Relaxed structures from a DFT study of C on Al's site at the threading mixed (a+c) dislocation in AlN (P63mc)

They can include metastable forms and reference structures, such as a clean host or a free molecule. Learned potentials proposed many of the starting structures, and made any amorphous part.

The defect in the dipole's cell (Al335CN336, charge +1), relaxed in r2SCAN:
672
Lattice="18.421 -18.8895 1.8583 18.7425 18.8895 -2.6399 0 0 9.9566" pbc="T T T"
N 22.891 11.659 -1.555
N 16.706 11.74 -1.481
Al 27.493 7.239 -1.417
N 19.828 11.699 -1.437
N 15.294 14.495 -1.38
Al 25.938 9.861 -1.274
N 18.454 14.421 -1.262
N 21.545 14.38 -1.293
Al 24.44 7.213 -1.082
Al 13.501 9.938 -1.149
Al 26.084 4.587 -1.041
Al 15.116 7.201 -1.001
Al 22.875 9.877 -1.007
Al 24.456 12.526 -1.028
N 20.37 17.101 -0.988
N 17.288 17.152 -0.982
Al 18.266 7.213 -0.889
Al 21.373 7.203 -0.915
Al 16.657 9.918 -0.947
Al 19.787 9.897 -0.9
Al 15.138 12.649 -0.943
Al 27.898 2.02 -0.76
Al 16.844 4.514 -0.799
Al 19.97 4.518 -0.77
Al 23.051 4.521 -0.842
Al 18.295 12.601 -0.807
Al 21.4 12.573 -0.834
Al 34.453 1.003 -0.653
Al 24.855 1.849 -0.668
Al 31.358 1.285 -0.614
Al 18.689 1.819 -0.577
Al 21.777 1.819 -0.599
Al 16.94 15.329 -0.618
Al 20.055 15.285 -0.59
Al 29.586 -0.522 -0.536
Al 23.595 -0.881 -0.375
Al 26.668 -0.809 -0.382
Al 18.886 18.009 -0.289
Al 25.462 -3.569 -0.098
Al 9.434 0.456 -0.077
N 31.598 4.664 -0.069
N 30.392 -4.29 -0.007
Al 6.538 0.78 0.047
Al 33.298 3.699 -0.021
N 7.082 4.414 -0.017
Al 28.65 -3.475 0.129
Al 3.475 0.87 0.053
Al 27.192 -6.252 0.197
Al 13.18 -3.677 0.235
N 29.186 4.654 0.34
N 8.833 7.099 0.307
Al 5.413 3.538 0.383
N 10.371 4.269 0.481
N 27.447 7.25 0.468
N 10.409 9.916 0.466
Al 30.36 -6.137 0.556
N 8.715 -4.662 0.628
Al 8.611 3.435 0.598
N 25.9 9.883 0.612
Al 11.768 -6.364 0.711
Al 7.19 6.207 0.702
N 11.968 7.114 0.657
N 7.173 -7.275 0.786
C 30.439 4.357 0.808
N 26.119 4.565 0.84
N 24.43 7.21 0.807
N 13.523 9.942 0.768
N 32.629 -1.614 0.889
Al 29.031 6.487 0.905
N 15.133 7.19 0.913
N 22.854 9.889 0.885
N 24.408 12.562 0.86
Al 10.258 -9.009 0.979
Al 10.269 -3.866 0.995
N 13.685 4.409 0.965
Al 10.362 6.122 1.045
N 18.279 7.207 1.016
N 21.378 7.2 0.982
Al 27.471 9.023 1.041
N 16.667 9.923 0.96
N 19.782 9.905 1
N 15.155 12.668 0.967
Al 32.219 -3.433 1.081
N 27.965 1.961 1.119
N 16.867 4.493 1.11
N 19.994 4.504 1.131
N 23.078 4.508 1.053
N 18.283 12.621 1.097
N 21.369 12.598 1.063
Al 8.742 -6.407 1.199
N 5.812 -4.573 1.157
N 34.488 1.028 1.245
N 24.894 1.829 1.231
Al 11.94 8.969 1.201
N 29.557 -0.58 1.34
N 31.445 1.292 1.283
N 12.503 1.609 1.328
N 15.614 1.761 1.315
N 18.714 1.8 1.326
N 21.807 1.803 1.302
Al 25.992 6.352 1.318
N 20.005 15.321 1.311
N 16.899 15.357 1.288
Al 27.66 3.732 1.41
Al 13.561 6.256 1.419
Al 24.409 8.989 1.369
Al 13.52 11.778 1.363
N 7.784 -1.966 1.491
N 20.535 -0.907 1.537
N 23.618 -0.897 1.525
N 26.677 -0.833 1.513
Al 12.166 3.438 1.543
Al 22.938 6.308 1.544
Al 15.08 9.019 1.459
Al 21.334 8.991 1.549
Al 22.905 11.656 1.533
N 4.71 -1.834 1.594
N 11.315 -1.333 1.629
N 14.355 -0.995 1.635
N 17.447 -0.918 1.572
Al 34.248 -0.811 1.584
Al 24.646 3.637 1.644
Al 16.722 6.313 1.596
Al 19.848 6.311 1.633
Al 18.224 9.012 1.578
Al 16.692 11.724 1.589
Al 19.824 11.688 1.642
N 18.835 18.052 1.61
N 22.296 -14.389 1.709
N 19.153 -14.339 1.726
Al 7.374 -3.746 1.721
N 22.354 -3.618 1.742
Al 15.331 3.582 1.718
Al 15.258 14.45 1.683
N 19.252 -3.614 1.76
N 25.487 -3.591 1.811
Al 31.324 -0.561 1.758
N 9.409 0.487 1.786
Al 29.586 1.293 1.836
Al 18.464 3.613 1.776
Al 21.569 3.612 1.753
N 33.423 3.759 1.8
Al 18.432 14.393 1.812
Al 21.531 14.359 1.79
Al 18.812 -17.973 1.936
N 16.024 -14.274 1.895
N 20.915 -11.689 1.876
N 24.07 -11.738 1.934
N 22.546 -9.021 1.941
N 20.943 -6.317 1.883
N 24.07 -6.321 1.925
N 16.18 -3.632 1.868
N 6.548 0.819 1.937
Al 23.387 0.92 1.943
Al 26.487 0.995 1.883
N 17.81 -11.65 1.981
N 19.425 -8.993 1.965
N 17.846 -6.308 1.967
Al 4.381 -3.643 1.969
N 28.667 -3.484 2.027
Al 14.132 0.835 2.01
N 3.495 0.897 1.951
Al 17.206 0.899 1.993
Al 20.294 0.907 1.978
Al 33.032 1.961 2.027
N 16.339 -8.98 2.139
N 25.694 -9.029 2.064
N 27.22 -6.265 2.107
N 13.155 -3.756 2.103
N 30.504 3.994 2.073
Al 17.267 17.115 2.089
Al 20.346 17.073 2.087
Al 20.699 -15.295 2.207
N 14.783 -6.335 2.19
Al 19.026 -1.801 2.213
Al 22.111 -1.799 2.19
Al 25.202 -1.763 2.202
Al 28.287 -1.649 2.205
Al 11.17 0.525 2.173
Al 17.599 -15.253 2.286
N 14.739 -11.611 2.258
Al 15.952 -1.821 2.285
Al 9.477 -1.478 2.328
Al 6.33 -1.017 2.271
Al 3.226 -0.925 2.323
N 5.438 3.574 2.291
Al 22.463 -12.618 2.425
Al 20.822 -4.506 2.384
Al 23.943 -4.498 2.409
Al 12.899 -1.964 2.394
Al 19.357 -12.582 2.454
Al 20.981 -9.903 2.517
N 13.272 -8.959 2.458
Al 19.409 -7.198 2.531
Al 22.51 -7.211 2.502
N 30.409 -6.138 2.478
Al 17.747 -4.503 2.458
N 8.623 3.437 2.487
Al 17.898 -9.878 2.626
Al 24.104 -9.932 2.561
Al 25.65 -7.199 2.609
N 11.717 -6.337 2.591
Al 27.118 -4.421 2.561
Al 8.182 1.595 2.643
Al 5.098 1.743 2.649
Al 2.013 1.8 2.649
N 7.219 6.226 2.612
Al 16.294 -12.535 2.652
N 11.717 -11.551 2.678
Al 16.349 -7.197 2.698
Al 14.723 -4.543 2.656
Al 32.069 4.659 2.718
Al 27.247 -9.949 2.756
N 10.142 -3.66 2.767
N 28.997 6.374 2.769
Al 14.841 -9.842 2.891
N 10.202 -8.981 2.861
Al 28.802 -7.124 2.871
N 27.435 8.981 2.924
Al 13.302 -7.19 3.017
N 32.165 -3.439 2.965
Al 7.091 4.375 3.046
N 10.419 6.125 2.968
Al 13.271 -12.409 3.088
N 8.684 -6.356 3.079
Al 11.703 -4.545 3.103
Al 30.432 -4.308 3.076
N 11.975 8.96 3.118
N 25.954 6.315 3.202
Al 11.791 -9.807 3.279
N 27.593 3.698 3.257
N 13.589 6.242 3.33
N 24.379 8.968 3.257
N 13.545 11.79 3.28
N 12.146 3.45 3.435
N 22.905 6.281 3.438
Al 8.806 7.087 3.367
N 15.097 9.019 3.37
N 21.318 8.984 3.445
N 22.891 11.659 3.423
Al 10.26 -7.229 3.453
N 34.203 -0.77 3.48
N 24.594 3.6 3.537
Al 29.144 4.651 3.452
N 16.719 6.3 3.502
N 19.827 6.294 3.533
N 18.224 9.012 3.481
Al 10.382 9.909 3.527
N 16.704 11.745 3.498
N 19.826 11.701 3.542
N 7.274 -3.662 3.587
N 31.271 -0.562 3.635
N 15.31 3.562 3.625
Al 10.424 4.298 3.569
Al 27.502 7.245 3.582
N 15.287 14.511 3.601
Al 8.83 -4.616 3.746
N 29.582 1.404 3.745
N 18.433 3.589 3.68
N 21.527 3.582 3.653
Al 11.951 7.124 3.717
Al 25.94 9.861 3.707
N 18.452 14.426 3.718
N 21.543 14.381 3.686
N 18.834 -17.946 3.836
N 23.347 0.885 3.844
N 26.46 0.969 3.785
Al 13.501 9.94 3.829
Al 7.216 -7.251 3.884
N 4.314 -3.598 3.862
N 14.105 0.801 3.906
N 17.172 0.866 3.892
N 20.255 0.875 3.879
N 33.017 2.029 3.898
Al 26.105 4.586 3.943
Al 24.445 7.213 3.897
Al 32.624 -1.676 3.972
N 11.152 0.555 4.049
Al 13.662 4.452 4.026
Al 15.117 7.202 3.978
Al 16.656 9.921 4.031
Al 22.876 9.876 3.972
Al 24.456 12.526 3.951
Al 15.136 12.657 4.035
N 20.367 17.104 3.99
N 17.28 17.165 3.995
N 20.731 -15.269 4.109
N 18.986 -1.833 4.112
N 22.076 -1.83 4.091
N 25.173 -1.795 4.104
N 28.254 -1.673 4.096
Al 23.059 4.521 4.136
Al 18.266 7.214 4.09
Al 21.376 7.203 4.064
Al 19.787 9.898 4.079
Al 21.4 12.574 4.145
N 17.656 -15.225 4.176
N 15.911 -1.86 4.181
N 9.421 -1.379 4.231
N 6.271 -0.963 4.174
N 3.169 -0.878 4.224
Al 27.922 2.046 4.207
Al 16.845 4.514 4.179
Al 19.973 4.518 4.208
Al 18.294 12.604 4.173
N 22.478 -12.594 4.328
Al 5.824 -4.593 4.255
N 20.794 -4.527 4.284
N 23.929 -4.517 4.317
N 12.88 -2.019 4.273
Al 34.479 0.969 4.327
Al 31.417 1.208 4.281
Al 24.864 1.853 4.31
N 19.365 -12.561 4.35
N 20.976 -9.894 4.417
N 19.384 -7.206 4.427
N 22.502 -7.217 4.406
N 17.705 -4.531 4.352
Al 12.504 1.676 4.398
Al 15.596 1.792 4.389
Al 18.691 1.819 4.402
Al 21.781 1.82 4.379
Al 16.939 15.339 4.363
Al 20.054 15.288 4.389
N 16.3 -12.51 4.536
N 17.879 -9.869 4.518
N 24.115 -9.924 4.469
N 25.662 -7.207 4.523
N 14.661 -4.581 4.541
N 27.121 -4.444 4.477
Al 29.57 -0.482 4.453
N 8.131 1.656 4.535
N 1.964 1.844 4.55
N 5.054 1.79 4.548
Al 17.355 -17.041 4.561
N 16.306 -7.209 4.588
Al 7.731 -2.038 4.59
Al 17.429 -0.893 4.649
Al 20.513 -0.889 4.615
Al 23.595 -0.878 4.604
Al 26.663 -0.799 4.597
N 31.797 4.611 4.572
N 27.275 -9.956 4.673
Al 4.68 -1.866 4.672
Al 11.286 -1.21 4.723
Al 14.341 -0.951 4.711
Al 18.884 18.012 4.691
Al 19.237 -14.374 4.805
Al 22.333 -14.417 4.782
N 14.81 -9.846 4.777
N 28.835 -7.137 4.79
Al 19.239 -3.594 4.839
Al 22.334 -3.599 4.816
Al 33.385 3.68 4.847
N 13.285 -12.442 4.939
N 13.243 -7.226 4.9
Al 25.463 -3.565 4.881
Al 9.434 0.456 4.9
Al 16.237 -14.309 4.983
Al 20.944 -11.698 4.954
Al 24.071 -11.748 5.002
Al 19.445 -8.986 5.047
Al 22.546 -9.016 5.015
Al 20.938 -6.303 4.961
Al 24.053 -6.306 4.997
N 11.618 -4.626 4.972
N 30.391 -4.286 4.968
Al 16.179 -3.603 4.953
Al 6.539 0.779 5.025
Al 3.479 0.868 5.031
N 7.085 4.414 4.962
Al 17.874 -11.655 5.064
Al 25.677 -9.028 5.131
Al 17.855 -6.289 5.051
Al 28.653 -3.47 5.103
N 11.748 -9.861 5.158
Al 16.381 -8.964 5.23
Al 27.193 -6.249 5.175
Al 13.18 -3.677 5.214
N 10.205 -7.27 5.332
Al 14.806 -6.311 5.285
N 29.041 4.611 5.316
N 8.834 7.099 5.285
Al 14.857 -11.599 5.37
Al 5.418 3.538 5.363
N 10.409 9.917 5.444
Al 30.36 -6.133 5.534
N 10.373 4.269 5.46
N 27.467 7.238 5.459
Al 13.322 -8.966 5.555
N 8.714 -4.659 5.607
Al 8.613 3.435 5.577
N 11.968 7.114 5.635
N 25.908 9.877 5.591
Al 11.768 -6.361 5.691
Al 30.583 3.741 5.721
Al 7.192 6.207 5.681
N 13.524 9.944 5.747
Al 11.818 -11.593 5.795
N 7.173 -7.274 5.765
N 26.091 4.553 5.828
N 24.431 7.209 5.783
N 24.411 12.56 5.838
N 32.623 -1.581 5.88
N 13.685 4.409 5.943
Al 29.042 6.379 5.878
N 15.133 7.19 5.891
N 16.667 9.924 5.938
N 22.856 9.888 5.864
N 15.154 12.673 5.945
Al 10.259 -9.005 5.961
Al 10.269 -3.862 5.976
N 23.068 4.506 6.03
Al 10.363 6.123 6.024
N 18.278 7.207 5.994
N 21.378 7.2 5.96
Al 27.481 9.007 6.02
N 19.783 9.906 5.978
N 21.37 12.599 6.041
N 5.812 -4.573 6.136
Al 32.216 -3.414 6.072
N 27.954 1.959 6.1
N 16.866 4.493 6.088
N 19.991 4.504 6.109
N 18.282 12.625 6.075
Al 8.741 -6.404 6.179
N 34.457 1.046 6.239
N 31.378 1.436 6.167
N 24.887 1.824 6.21
Al 11.94 8.97 6.179
N 29.551 -0.53 6.325
N 12.503 1.609 6.307
N 15.613 1.761 6.294
N 18.714 1.799 6.304
N 21.805 1.801 6.281
Al 25.994 6.346 6.289
Al 24.412 8.987 6.346
Al 13.52 11.779 6.341
N 20.005 15.324 6.29
N 16.898 15.368 6.268
Al 27.655 3.746 6.398
Al 13.561 6.256 6.397
Al 15.08 9.02 6.437
N 17.305 -16.997 6.461
N 7.783 -1.964 6.471
N 20.534 -0.908 6.516
N 23.617 -0.899 6.504
N 26.675 -0.836 6.491
Al 12.166 3.438 6.521
Al 22.938 6.306 6.521
Al 21.335 8.991 6.527
Al 22.907 11.655 6.511
N 4.709 -1.833 6.573
N 11.313 -1.335 6.607
N 14.354 -0.997 6.614
N 17.446 -0.919 6.55
Al 34.246 -0.797 6.58
Al 24.632 3.632 6.623
Al 16.721 6.313 6.574
Al 19.848 6.311 6.61
Al 18.225 9.012 6.556
Al 16.691 11.725 6.567
Al 19.824 11.69 6.62
N 18.836 18.059 6.589
N 22.305 -14.389 6.687
N 19.181 -14.342 6.704
Al 7.373 -3.744 6.7
N 19.251 -3.615 6.739
N 22.354 -3.619 6.721
Al 31.313 -0.513 6.724
Al 15.33 3.582 6.696
Al 21.564 3.611 6.732
N 33.326 3.802 6.722
Al 15.259 14.454 6.663
N 16.179 -3.634 6.846
N 25.487 -3.592 6.789
N 9.409 0.488 6.764
Al 18.462 3.613 6.754
Al 18.431 14.397 6.79
Al 21.53 14.36 6.768
Al 18.822 -17.981 6.912
N 16.127 -14.274 6.865
N 20.922 -11.688 6.854
N 24.073 -11.737 6.912
N 19.427 -8.992 6.944
N 22.548 -9.02 6.919
N 17.845 -6.31 6.946
N 20.943 -6.317 6.862
N 24.07 -6.321 6.903
Al 4.38 -3.642 6.948
N 6.546 0.82 6.915
N 3.492 0.9 6.93
Al 23.383 0.917 6.922
Al 26.479 0.991 6.861
Al 29.557 1.34 6.913
N 17.823 -11.647 6.957
N 25.695 -9.028 7.042
N 28.67 -3.476 6.997
Al 14.131 0.834 6.989
Al 17.205 0.898 6.971
Al 20.292 0.906 6.956
Al 32.997 2.015 7.008
N 16.339 -8.985 7.12
N 27.221 -6.262 7.085
N 13.154 -3.759 7.081
Al 17.268 17.127 7.074
Al 20.346 17.076 7.066
Al 20.714 -15.298 7.188
N 14.782 -6.34 7.169
Al 19.025 -1.802 7.191
Al 22.11 -1.801 7.169
Al 25.201 -1.766 7.183
Al 28.289 -1.64 7.179
Al 6.329 -1.015 7.25
Al 11.17 0.525 7.152
Al 17.643 -15.265 7.277
N 14.758 -11.629 7.255
Al 15.951 -1.822 7.263
Al 9.474 -1.472 7.305
Al 3.225 -0.923 7.302
N 5.435 3.574 7.27
Al 19.367 -12.583 7.432
Al 22.467 -12.618 7.404
N 13.273 -8.974 7.437
Al 17.746 -4.504 7.437
Al 20.822 -4.506 7.362
Al 23.943 -4.498 7.388
Al 12.898 -1.967 7.373
Al 20.982 -9.903 7.496
Al 24.105 -9.931 7.539
Al 19.408 -7.198 7.51
Al 22.51 -7.211 7.48
N 30.409 -6.135 7.456
Al 27.121 -4.417 7.538
N 8.622 3.437 7.466
N 30.432 3.677 7.498
Al 16.319 -12.544 7.635
Al 17.901 -9.879 7.606
Al 25.651 -7.197 7.587
N 11.719 -6.344 7.569
Al 14.722 -4.547 7.635
Al 8.181 1.595 7.622
Al 5.096 1.744 7.628
Al 2.008 1.802 7.63
N 7.218 6.226 7.59
N 11.744 -11.608 7.669
Al 27.247 -9.948 7.735
Al 16.347 -7.202 7.679
N 10.143 -3.665 7.749
N 10.215 -8.999 7.84
Al 28.802 -7.123 7.849
Al 31.923 4.584 7.831
N 28.976 6.35 7.762
Al 14.839 -9.862 7.874
N 10.418 6.125 7.946
N 27.433 8.98 7.905
Al 13.286 -12.544 8.021
Al 13.301 -7.203 7.995
N 32.163 -3.428 7.951
Al 7.089 4.375 8.024
N 8.689 -6.364 8.057
Al 11.704 -4.551 8.082
Al 30.433 -4.306 8.057
N 11.975 8.959 8.096
N 25.941 6.314 8.175
N 24.377 8.968 8.235
Al 11.798 -9.852 8.254
N 27.579 3.698 8.291
N 13.588 6.242 8.308
Al 8.806 7.086 8.345
N 15.097 9.017 8.348
N 13.545 11.787 8.258
Al 10.265 -7.243 8.429
N 12.146 3.449 8.413
Al 29.161 4.609 8.418
N 22.901 6.281 8.417
N 21.317 8.983 8.423
N 34.21 -0.746 8.47
N 24.58 3.595 8.518
Al 10.424 4.298 8.547
N 16.718 6.299 8.48
N 19.826 6.294 8.511
N 18.224 9.01 8.459
Al 10.382 9.908 8.506
N 7.276 -3.665 8.565
N 31.309 -0.499 8.591
N 15.309 3.561 8.603
N 21.522 3.581 8.632
Al 8.831 -4.622 8.723
N 18.431 3.588 8.659
Al 11.951 7.124 8.695
N 18.825 -17.942 8.814
N 4.314 -3.599 8.84
N 23.34 0.881 8.824
N 26.438 0.955 8.764
N 29.515 1.288 8.789
Al 7.219 -7.256 8.861
Al 32.626 -1.652 8.944
N 14.105 0.8 8.884
N 17.171 0.865 8.871
N 20.252 0.873 8.858
N 32.967 2.103 8.899
N 11.151 0.555 9.027
Al 13.662 4.452 9.004
N 20.719 -15.267 9.091
N 18.985 -1.835 9.091
N 22.075 -1.833 9.07
N 25.173 -1.801 9.085
N 28.255 -1.701 9.073
N 17.626 -15.223 9.172
Al 5.825 -4.595 9.232
N 15.911 -1.861 9.16
N 9.421 -1.378 9.208
N 6.272 -0.964 9.152
N 3.17 -0.877 9.203
N 19.358 -12.562 9.329
N 22.475 -12.594 9.307
N 17.703 -4.534 9.331
N 20.793 -4.529 9.263
N 23.928 -4.519 9.295
N 12.88 -2.02 9.252
N 20.974 -9.895 9.395
N 24.114 -9.925 9.447
N 19.382 -7.209 9.406
N 22.501 -7.219 9.384
Al 12.504 1.676 9.377
Al 15.596 1.792 9.368
Al 17.343 -17.039 9.546
N 16.29 -12.52 9.521
N 17.874 -9.875 9.498
N 25.661 -7.209 9.501
N 14.661 -4.584 9.519
N 27.121 -4.451 9.455
N 8.13 1.656 9.513
N 1.958 1.846 9.528
N 5.052 1.79 9.527
N 16.303 -7.217 9.568
Al 7.732 -2.039 9.568
Al 17.429 -0.894 9.627
Al 20.512 -0.891 9.593
N 27.275 -9.957 9.651
Al 4.681 -1.865 9.65
Al 11.286 -1.21 9.701
Al 14.341 -0.951 9.689
Al 19.216 -14.372 9.786
Al 22.326 -14.417 9.761
N 14.797 -9.868 9.759
N 28.835 -7.139 9.768
Al 19.238 -3.596 9.817
Al 22.333 -3.601 9.794
N 13.245 -12.54 9.932
Al 20.938 -11.7 9.932
N 13.242 -7.232 9.879
Al 20.936 -6.304 9.939
Al 16.179 -3.604 9.931
Al 16.16 -14.315 9.952
Al 17.863 -11.661 10.045
Al 24.069 -11.749 9.98
Al 19.441 -8.989 10.025
Al 22.544 -9.018 9.993
Al 17.852 -6.294 10.029
Al 24.052 -6.308 9.975
N 11.621 -4.63 9.951
N 11.748 -9.874 10.134
Al 25.676 -9.029 10.109
Al 16.37 -8.976 10.206
Al 14.818 -11.633 10.325
N 10.207 -7.275 10.309
Al 14.804 -6.314 10.263
Al 13.316 -8.973 10.531
Al 11.788 -11.61 10.754
N 17.29 -16.986 11.441
